Simulation summary

Formula  System  Theory  Remark  Bond distance R(C–N) [Å]  Interatomic distance between bonded C atoms [Å]  z − z(top heavy atom of the adsorbate-free surface) [Å]
(2×2)-O/Ru(0001) (0.25 ML, hcp hollow)  C atom (bonded to N and 3 C; one of 2 alike) of intact adsorbed SiH2(NHtBu)2, surface concentration Γ = 0.57 nm⁻²  r2SCAN+rVV10  at best metastable, as a reacted form is lower  1.48  1.53  2.9